| formula | symmetry | theory | formation energy referenced to the C2/m phases of Mg2ZrO4 and Mg2ZrS4 [meV/atom] |
|---|---|---|---|
| Mg2ZrSO3 | Cm, No. 8 | DFT (LDA) | 52.93 |